{"formula": "InGaZnO4 (amorphous, low density, 4.75 g/cm³)", "case": "O atom (bonded to 3 In at 2.06 to 2.12 Å), defect-free, quenched sample 3", "xc": "LAK on r2SCAN geometries", "remark": "such values missed their lab check; a learned potential made the glass", "quadrupole coupling C_Q of ¹⁷O [MHz]": 3.86}